Formula & Space group & Case & Method & net spin moment [Bohr magnetons per atom] \\
\hline
Co4N & Pm-3m & -2% uniaxial strain along [111] & r²SCAN+SOC & 1.34 \\